First-principles data

fluorite uranium dioxide by r²SCAN+U -> sizes of spin moments (with spin-orbit coupling, U) 1.61 μB
Ce2Pb3Bi3 [Pmmm] by r²SCAN+rVV10 -> electrons per atom (filled shells, Ce 5d) 2.1, electrons per atom (filled shells, Ce 4f) 1.3, band centre from the Fermi level (filled shells, Ce 4f) -0.49 eV, electrons per atom (filled shells, Pb 6s) 1.7, band centre from the Fermi level (filled shells, Pb 6s) -8.42 eV, electrons per atom (filled shells, Pb 6p) 2.3
Ba₃GaAs₃ [Cmce] by r²SCAN+rVV10 -> nearest neighbours (Ga–As) 2.53 Å, nearest neighbours (Ba–Ga) 3.26 Å, nearest neighbours (Ba–As) 3.29 Å
Ba₂PtBi₅ [I4mm] by r²SCAN+rVV10 -> volume 34.2 Å³ per atom
TiMoC₂ [R3m] by r²SCAN -> wavelength (dip in reflectance) 460 nm, reflectance (dip in reflectance) 48 %
sodalite-type zinc oxide by r²SCAN -> mean Bader charge (Zn) 1.29 e, mean Bader charge (O) -1.29 e
Ca2RhIr3Ge4 [P-4m2] by r²SCAN -> absorption of a small sphere in water (400 to 700 nm) 21 μm²/μm³, absorption of a small sphere in water (700 to 1350 nm) 5.1 μm²/μm³
Na₃PaHf₂Se₆ [C2/m] by r²SCAN -> nearest neighbours (Hf–Se) 2.72 Å, nearest neighbours (Na–Se) 2.87 Å, nearest neighbours (Pa–Se) 2.87 Å